Calculated properties

We ran r2SCAN on Sn5GeSi3C (Cm) and found that its lowest zone-centre optic mode frequency (negative when imaginary) is 55.06 cm-1.

When LaCeY6Ag4 intermetallic (I4/mmm) is calculated with PBEsol, the D_calc is 6.744 g/cm3, the ⟨dNN⟩ is 3.161 Å, the unit cell dimension a is 5.042 Å, the unit-cell parameter c is 24.10 Å, the mean La–neighbor distance (12 nearest neighbors) is 3.523 Å and the mean Ce–neighbor distance (12 nearest neighbors) is 3.523 Å.